{"compound": "Na₂LaO₆I", "space_group": "R-3, No. 148", "system": "(11-20) in-plane biaxial strain of -1%", "method": "DD-PBE0", "theoretical lowest direct bandgap [eV]": 6.059}